Crystal  Symmetry  Method  Mean atomic volume [Å³ per atom]
Ag<sub>2</sub>InBi<sub>2</sub>  P2<sub>1</sub>/m, #11  r2SCAN+rVV10  25